Calculated properties

| compound | space group | case | method | remark | result |
|---|---|---|---|---|---|
| alpha-gallium nitride | - | B_Ga-As_N complex, charge +1, spin 1/2, about Cs symmetry, nucleus: Ga with 3 N at 1.92 to 1.93 Å and 1 As at 2.31 Å, 2.31 Å from the atom with the most spin | HSE06 hybrid DFT | - | e²qQ/h for ⁶⁹Ga 18.3 MHz; η_EFG 0.20; atomic spin population (Voronoi partitioning) 0.013 electrons; net s-electron spin within the atom's projector augmented-wave sphere -0.002 electrons; site-projected net spin of p character (PAW sphere) 0.003 electrons; integrated d spin density inside the atomic PAW sphere 0.005 electrons |
| GaP(001) in its 2×4 mixed-dimer structure, otherwise bare | - | reaction Cl* + H* → HCl(g) (recombinative desorption) at the two atoms of one dimer (Ga-Cl and P-H), computational cell spanning 2.36 nm^2 | rev-vdW-DF2//r2SCAN+rVV10 | r2SCAN+rVV10 missed its lab check on barriers; no saddle was found | energy barrier 1.52 eV |
| HfN (hafnium nitride) | Fm-3m, cubic | free-standing wire, 0.62 nm across and running along [100],, 12 atoms/cell, cell formula Hf6N6, 300 K, I ∥ wire axis | PBEsol + non-self-consistent spin-orbit coupling on rescaled r2SCAN geometries | not checked against measurements | ballistic conductance Gb 5.02 G₀; Sharvin conductance per unit cross section GSh/A 1.29 ×10¹⁵ S/m²; bulk-normalized ballistic conductance per area 1.23; conductivity normalised by its bulk value at the same constant τ 0.848 |
| lone Sb ad-atom directly on TiC(100), with no layer in between | - | - | RPBE | the same calculation in r2SCAN+rVV10 missed its lab check on barriers | activation energy for adatom hopping along the easiest direction 0.225 eV |
| amorphous In-Zn-O with In:Zn = 1:2 | - | O atom (bonded to 2 In and 2 Zn; 3.13 Å from the defect) at an O vacancy holding two H (charge 0; as two H on metals; the missing O was bonded to 1 In and 3 Zn; nearest metals Zn at 1.9 Å, Zn at 2.0 Å, In at 2.1 Å, Zn at 2.7 Å and Zn at 2.9 Å) | r2SCAN meta-GGA | not checked against measurements; a learned potential made the glass; with the core hole its sign may differ | initial-state oxygen 1s core-electron binding energy minus its mean value in the film without defects 0.31 eV; initial-state chemical shift of the O 1s XPS binding energy from the same atom's defect-free value 0.01 eV |
| diamond (Fd-3m) with Ga on 3.12% of the C sites (5.5×10²¹ cm⁻³) | - | periodic array of neutral dopants, at the undoped r2SCAN lattice, no spin-orbit coupling | HSE06 on r2SCAN geometries | not checked against measurements; its carriers are neither clearly free nor bound; the valence band edge is ill-defined | mean energy of the Ga p level in the valence band relative to the VBM -0.23 eV; bottom of the Ga p level in the valence band (above the valence band edge) -0.55 eV; top of the gallium p level in the valence band, referenced to the valence band top -0.03 eV; filling of the Ga p level in the valence band 100 %; share on Ga of the Ga p level in the valence band 26 % |
| α-aluminum oxide | - | N_O-Hf_Al complex, charge -1, spin 1/2, about C1 symmetry, nucleus: Al with 6 O at 1.81 to 1.99 Å, 3.58 Å from the atom with the most spin | r2SCAN on HSE06 geometries | the isotropic part lacks core polarization | isotropic ²⁷Al HFCC 21.7 MHz; ²⁷Al anisotropic hyperfine constant b (A∥ = a + 2b) 0.77 MHz |
| monoclinic HfO2 | P21/c | Ti on Hf's site next to interstitial N, net spin 0 μB at charge +3 and 1 μB at charge +2, in a metastable form at charge +3 | DD-r2SCAN | from an extrapolated curve; such barriers missed their lab check, and real ones can be far lower | classical thermal barrier for electron capture from the 1D configuration-coordinate model, starting charge state +3 2.35 eV |
| amorphous In-Ga-Zn oxide (In:Ga:Zn = 2:1:1) | - | O atom (bonded to 3 In and 1 Zn; 3.12 Å from the defect) at interstitial H (charge +1; as a hydroxyl; nearest metals Zn at 2.5 Å, In at 2.6 Å, Zn at 2.7 Å, Ga at 2.9 Å and Zn at 2.9 Å) | r2SCAN meta-GGA | not checked against measurements; a learned potential made the glass; includes a lasting rearrangement of the glass; without the cell's charged background, about 0.2 eV higher per unit of positive charge; with the core hole its sign may differ | initial-state oxygen 1s core-electron binding energy minus its mean value in the film without defects 0.15 eV; initial-state chemical shift of the O 1s XPS binding energy from the same atom's defect-free value 0.16 eV |
| Ta2Si (ditantalum silicide) | I4/mcm, tetragonal | free-standing wire, 0.83 nm across and running along [100],, 21 atoms/cell, cell formula Ta14Si7, 300 K, I ∥ wire axis | RPBE on rescaled r2SCAN geometries | not checked against measurements; functionals differ widely on its moments | ballistic conductance Gb 1.95 G₀; Sharvin conductance per unit cross section GSh/A 0.272 ×10¹⁵ S/m²; bulk-normalized ballistic conductance per area 0.678; conductivity normalised by its bulk value at the same constant τ 0.481 |
| bare monoclinic ZrO2(001) | - | etch step HCl(g) → Cl (on 2 Zr) + H (on 1 O), with the surface's O-Zr formed (HCl splitting its H-Cl bond, starting over Zr and O), 1.07 nm² cell | RPBE//r2SCAN+rVV10 | not checked against measurements; the surface is metastable, as it has a lower form | ΔE (separated reactants → product) -0.80 eV |
| TiSi2O6 with an amorphous structure | - | one CO molecule, at one cell's bottleneck, in a ring of 2 Ti, 4 Si and 6 O atoms, centred 1.91 Å from the nearest atom of the undisturbed glass, closest contact O to O 2.55 Å | transition-state theory on r2SCAN+rVV10 | not checked against measurements; a learned potential made the glass; uncertain by an order of magnitude or more; a real film may be far more permeable | log10 P at 25 °C for that cell (dilute-gas permeability P in mol/(m·s·Pa)) -32.3; log10 P at 200 °C for that cell (dilute-gas permeability P in mol/(m·s·Pa)) -26.2; log10 P at 400 °C for that cell (dilute-gas permeability P in mol/(m·s·Pa)) -23.0; log10 P at 900 °C for that cell (dilute-gas permeability P in mol/(m·s·Pa)) -19.7 |
| amorphous In-Ga-Zn oxide (In:Ga:Zn = 1:3:6) | - | O atom (bonded to 1 In, 2 Ga and 1 Zn; 3.54 Å from the defect) at interstitial H (charge -1; as H on metal; nearest metals Zn at 1.6 Å, Zn at 1.8 Å, Ga at 2.5 Å, Zn at 3.1 Å and In at 3.2 Å) | LAK on r2SCAN geometries | such values missed their lab check; a learned potential made the glass; usually not the lowest form at this charge | ¹⁷O quadrupolar coupling constant C_Q -1.38 MHz |
| gas-phase protolysis Ni(CH2CHCH2)Cp + PH3 → Ni(PH2)Cp + CH3CHCH2 | - | - | PW6B95-D3(BJ)//ωB97X-D3(BJ) | the same calculation in ωB97M-V missed its lab check on activation energies | enthalpy of activation at 298 K (triplet pathway, from separated reactants) 109.9 kJ/mol |
| bare Ge(100), with buckled dimers (p(2×2)) | - | one impact of a neutral 25 eV Ar atom, incident along the normal, aimed at a point 0.1 Å from the highest Ge atom, on a line that passes 0.10 Å from Ge at the top and 1.87 Å from Ge 1.6 Å below the top, slab at 0 K, at the moment of the greatest force on the projectile | r2SCAN molecular dynamics | one trajectory, not a mean | force acting on the projectile 56.5 eV/Å; instantaneous distance of the projectile from the nearest germanium atom 1.49 Å; kinetic energy carried by the projectile 4.10 eV |
| amorphous In-Ga oxide (In:Ga = 2:1) | - | O atom (bonded to 3 In; 3.74 Å from the defect) at interstitial H (charge +1; as a hydroxyl; nearest metals In at 2.3 Å, Ga at 2.4 Å, Ga at 2.7 Å, In at 3.0 Å and In at 3.2 Å) | r2SCAN meta-GGA | not checked against measurements; a learned potential made the glass; without the cell's charged background, about 0.2 eV higher per unit of positive charge; with the core hole its sign may differ | initial-state oxygen 1s core-electron binding energy minus its mean value in the film without defects -0.51 eV; initial-state chemical shift of the O 1s XPS binding energy from the same atom's defect-free value 0.15 eV |
| the reaction Si2Cl6* → SiCl2SiCl3* + Cl* on Co/Si-terminated CoSi(100) precovered with 2.6 CH2CHCH2 per nm² | - | 1.17 nm² cell | r2SCAN+rVV10//rev-vdW-DF2 | the same calculation in rev-vdW-DF2 missed its lab check on clean surfaces' barriers; the slab's lower magnetic state isn't used | saddle-point energy with respect to the gaseous reactant -1.28 eV; ETS(covered) − ETS(clean), both relative to the gas phase 0.37 eV |
| OCH3-terminated α-cristobalite SiO2(101) at 4.9 OCH3 nm⁻² | - | etch step (*O)3Si(OCH3) + HF(g) + NH3(g) → (*O)3SiF + CH3OH(g) + NH3(g) (HF replacing OCH3, with NH3 as the proton's relay), lateral cell size: 1.63 nm² | r2SCAN+rVV10 | - | highest occupied orbital energy of the initial slab on the absolute vacuum scale -6.72 eV; energy of the lowest unoccupied state of the initial slab, referenced to vacuum -0.48 eV; top of the slab's occupied states relative to vacuum at the end of the step, with any evolved gas removed -6.84 eV; vacuum-referenced energy of the slab's lowest unoccupied state after reaction and desorption of any volatile product -0.61 eV |
| zircon-type hafnium silicate | - | Ti_Hf-Si_Hf complex, charge +1, spin 1/2, about C1 symmetry, nucleus: Si with 5 O at 1.72 to 1.85 Å and 1 Si at 2.53 Å, part of the defect, 3.05 Å from the atom with the most spin | HSE06 hybrid DFT | - | atomic spin population (Voronoi partitioning) -0.002 electrons; site-projected net spin of p character (PAW sphere) -0.001 electrons |
| Al(CH3)2Cl adsorbed on Rh(100) | - | - | optB88-vdW//rev-vdW-DF2 | the same calculation in rev-vdW-DF2 missed its lab check; some starts fell apart, so it may be short-lived | adsorption energy (negative values indicate binding) -2.15 eV; formation energy w.r.t. Al(s) + CH4(g) + HCl(g) + H2(g) -2.22 eV |
| substitutional Ga on an Hf site near the amorphous HfO2/amorphous In3GaZn2O8 interface | - | interface 2, depth 0.7 Å into a-HfO2, 8 oxygen neighbors | HISS | one site in one model; shallow levels aren't counted | stable defect charge at EF − EV = 0, with EV that of a-In3GaZn2O8 0.00 e; equilibrium charge state at EF = EC in a-In3GaZn2O8 -1 e |
| one-third dissociated H2S monolayer on zinc-blende ZnS(110) (one molecule per surface Zn, fragments SH and H) | - | band of the less bonded S-H stretch of hydrogen-bonded SH2 bonded to Zn (one mode per cell), slab model with a cell area of 1.2 nm² | rev-vdW-DF2 | - | harmonic vibrational frequency 2334 cm^-1 |
| B4 zinc oxide | - | Li_Zn-Li_Zn complex, most stable configuration of each charge state | DD-r2SCAN | not checked against measurements | ΔV_rel (q = -1, EF = EV) -3.1 Å^3; relaxation volume (charge state -1, electron reservoir at the CBM) -5.6 Å^3; formation energy shift per percent of tensile biaxial (001) strain, q = -1, at EF = EV 37 meV/%; minimum ∂E_form/∂ε over orientations, uniaxial tension along [100] with lateral relaxation, charge state -1, Fermi level at Ev 9 meV/%; strain coefficient of the formation energy (tension positive) for uniaxial loading along [100] with free lateral relaxation, most positive over orientations, charge -1, Fermi level at EV 13 meV/% |
| an O dangling bond (backed by three Hf) with F in place of the O near the interface of amorphous HfO2 on monolayer MoS2 | - | 2.0 Å into the amorphous HfO2 from interface 1 | HSE06+D3(BJ) | one site in one model; not checked against measurements | passivation reaction energy (negative if exothermic) exchanging atoms with F2 molecules and O2 molecules (Fermi level at mid-gap of monolayer MoS2) -2.26 eV |
| bare Ir(111) | - | O atom (bonded to C and Ti) of intact adsorbed Ti(OiPr)4, coverage 0.63 per nm² | RPBE ΔSCF on r2SCAN+rVV10 geometries | not checked against measurements; a charge-transfer final state, so the main line may lie higher | core-level O 1s binding-energy shift (relative to O bonded to C and Ti in gaseous Ti(OiPr)4, after adding the adsorbate-free surface's work function) 0.46 eV |
| amorphous Ga-Zn oxide (Ga:Zn = 1:1) | - | O atom (bonded to 2 Ga and 1 Zn; 3.39 Å from the defect) at interstitial H (charge +1; as a hydroxyl; nearest metals Ga at 2.4 Å, Zn at 2.4 Å, Ga at 3.0 Å, Zn at 3.1 Å and Zn at 3.5 Å) | HSE06 on r2SCAN geometries | such values missed their lab check; a learned potential made the glass | ¹⁷O quadrupolar coupling constant C_Q -4.45 MHz |
| fivefold site of CrF3(01-12) | - | reaction Cr(hfac)3* → Cr vacancy + Cr(hfac)3(g) at a top Cr atom (originally bonded to 5 F), in-plane supercell area: 1.27 nm2 | rev-vdW-DF2//r2SCAN+rVV10 | not checked against measurements; a state may be metastable; crowded by its periodic images; includes a rearrangement of the surface; its electronic state is in doubt | E_des(etch product) 1.99 eV |
| ScAl7N8 | Cm | Nb on Al's site, an ordered alloy, on the 2a site with 4 N neighbours at a mean 1.91 Å | HSE06 hybrid DFT | - | Nb–N nearest-neighbour bond length for charge +2 1.91 Å; off-center distance of the Nb dopant, charge state +2 0.05 Å; Nb–N nearest-neighbour bond length for charge +1 1.96 Å; off-center distance of the Nb dopant, charge state +1 0.09 Å; Nb–N nearest-neighbour bond length for charge 0 2.06 Å; off-center distance of the Nb dopant, charge state 0 0.28 Å |
| anatase TiO2 (I41/amd) with Hf on 6.25% of the Ti sites (1.8×10²¹ cm⁻³) | - | periodic array of neutral dopants, at the undoped r2SCAN lattice, no spin-orbit coupling | LAK on r2SCAN geometries | not checked against measurements | VBM shift upon doping, with host-core alignment -0.021 eV; retained spectral weight at the valence band maximum (VBM) 99 %; Hf character at the top of the valence band 0.4 %; doping-induced conduction band edge shift (aligned at the host cores) 0.036 eV; spectral weight PKm(k) of the conduction band edge state 92 %; Hf share of the CB edge 0.6 % |
| halite-structure MgO with 2 Li on the Mg sublattice and 2 F on the O sublattice, 16 formula units per cell | - | lowest arrangement found, stress-free, space group Fmmm, pseudocubic axes a ≤ b ≤ c, single domain at 0 K and fixed strain | GGA-PBEsol | not checked against measurements; r2SCAN+rVV10 misses the rise in permittivity seen in real (Be,Mg)O films | dielectric constant along a between fields of ±1 MV/cm 10.4; electric-field-induced polarisation in the a direction at 1 MV/cm 0.83 μC/cm²; a-axis stored energy density U at 1 MV/cm 0.42 J/cm³ |
| transition structure for the gas-phase insertion reaction between VOCl3 and SiCl2 to give VO(SiCl3)Cl2 | - | along the singlet reaction coordinate | ωB97X-D3(BJ) | - | interatomic distance R(V-Cl) of the cleaving bond 2.16 Å; V-Cl Mayer bond order (breaking bond) 1.01; r_V–Si (forming bond) 3.26 Å; Mayer's bond order for the nascent vanadium-silicon bond 0.16; r_Si–Cl (forming bond) 2.95 Å; Mayer's bond order for the nascent silicon-chlorine bond 0.13 |
| N at the Σ3 (111)[1-10] STGB of W (bcc) | - | interstitial site, solute coverage 1.44 atoms/nm² | r2SCAN + Landauer transport | this method missed its lab check on pure metals' clean boundaries; may not be converged | solute contribution to the specific grain boundary resistance -0.13 fΩ m²; Sharvin-corrected specific resistance 1.34 fΩ m²; 1 − T̄ (T̄ = mean electron transmission probability) 53.1 %; area-normalized Landauer conductance 0.3971 ×10¹⁵ S/m² |